According to r2SCAN meta-GGA, monoclinic CdSbP [C2, No. 5] (+1.5% strain along the [100] axis, no transverse cell relaxation) (remark: without LO-TO splitting) has a highest phonon wavenumber at q = 0 (without LO–TO splitting) of 417 cm-1.
According to GFN1-xTB (tight binding), trigonal TaSi₄C₅ [P3m1, No. 156] (remark: without LO-TO splitting) has a highest phonon wavenumber at q = 0 (without LO–TO splitting) of 793 cm-1.